First-principles data

La2FeGe4(110) in No. 38, thickness t = 7.6 Å | r²SCAN | magnetic moment per atom: 0.37 μB/atom
La2TeH4 in No. 166 | MACE-MPA-0 (machine-learned potential) | isotropic shear modulus μ (Hill approximation): 39.16 GPa | Young's modulus E in the Hill approximation: 96.39 GPa | elastic constant C11: 134.5 GPa | elastic constant C12: 35.76 GPa | elastic constant C13: 18.75 GPa | elastic constant C33: 123.9 GPa
Pt6ZnSb in No. 123, neutral V_Pt (next to 8 Pt and 4 Zn), supercell of 32 atoms | r²SCAN | density of electronic states g(E) within roughly 0.4 eV on either side of the Fermi level: 0.497 states/eV per atom
Zr3Co2Cu3 in P-62m, (10-10) surface, 17.0 Å film | r²SCAN | mean nearest-neighbour distance: 2.550 Å | film thickness t from the outermost nuclear positions: 15.63 Å | shortest nearest-neighbor distance: 2.474 Å
BaSrAgB2S6 in No. 8 | PET-OMAD-S (machine-learned potential) (remark: doubtful: the cell and its end members may not have kept one structure) | excess enthalpy over a mechanical mixture of C2/m Ba2AgB2S6 and C2/m Sr2AgB2S6: 2.065 meV per atom
MgPbSe2 in R3m, (11-20) surface, 8.0 Å film | HSE06 | electron affinity (EA): 2.83 eV
CsKOs2F12 in No. 166 | r²SCAN | average volume per atom: 16.7 A^3/atom
chalcopyrite ZnGeAs2 in I-42d | PBEsol | E_form: -0.13 eV atom⁻¹; vs lab value: formation enthalpy -73.2 kJ/mol
A15 V3Ir, Pt_V, 1 out of 24 | PET-OMAD-S (machine-learned potential) | substitution energy: 0.10 eV
MgHg2Te3(010) in No. 44, thickness t = 20.6 Å | r²SCAN | computed lowest direct bandgap: 0.972 eV
CsKUBr6 in No. 216 | PBEsol+U | magnetic moment per atom: 0.22 μB/atom
Au2SnBi(100) in No. 59, thickness t = 4.4 Å | HISS+SOC (remark: doubtful: it includes the strain energy of another functional's geometry) | surface energy per unit area: 0.56 J m⁻²
SnGe7C2 in I-4m2 | r²SCAN | isotropic shear modulus μ (Hill approximation): 51.28 GPa | Young's modulus E in the Hill approximation: 128.2 GPa | elastic constant C11: 145.7 GPa | elastic constant C12: 56.49 GPa | elastic constant C13: 53.16 GPa | elastic constant C33: 154.1 GPa
YScZnIn in No. 216, neutral Y_Zn, pure-element reservoirs, 32-atom supercell | PET-OMat-S (machine-learned potential) | E_f: 1.10 eV
Ge3SnPb4 in Cm | SevenNet-l3i5 (machine-learned potential) (remark: doubtful: it relaxed to a cell whose proportions differ from the given one's by over 8%) | incompressibility: 37 GPa
V2WMoS8 in No. 156, neutral Vac_S (site 6 of 8), pure-element reservoirs, 36-atom supercell | PET-OMat-S (machine-learned potential) (remark: doubtful: it includes the strain energy of another functional's geometry) | E_f: 3.01 eV
In4Se3S in P-3m1, neutral Se vacancy (site 1 of 3), 48-atom cell, from the pure elements | N12 (remark: doubtful: it includes the strain energy of another functional's geometry) | E_f: 2.13 eV
CrIr2 in P-62m, neutral Ir vacancy (13-fold site), 27-atom cell | optPBE-vdW | density of electronic states g(E) within roughly 0.4 eV on either side of the Fermi level: 1.035 states/eV per atom
M'-GdTaO4, Te_Ta, 1 out of 4 | PBEsol | total magnetic moment per cell: 27 Bohr magnetons | highest spin magnetic moment among all atomic sites: 6.775 Bohr magnetons
Ca4La2As3O2 in No. 139, neutral H_i, pure-element reservoirs, 44-atom supercell | HSE06 (remark: doubtful: it includes the strain energy of another functional's geometry) | E_f: -0.73 eV
K2AgVS4 in No. 70 | HSE06 | computed band-gap energy: 2.37 eV
Mn5Ga6 in No. 71 | LDA+SOC | magnetic moment per atom: 1.11 μB/atom
UCo(110) in No. 199, thickness t = 8.8 Å | PBEsol | mean nearest-neighbour distance: 2.541 Å | film thickness t from the outermost nuclear positions: 7.027 Å | shortest nearest-neighbor distance: 2.520 Å
Mo4WAl in No. 12 | optB88-vdW | density of electronic states g(E) within roughly 0.4 eV on either side of the Fermi level: 0.597 states/eV per atom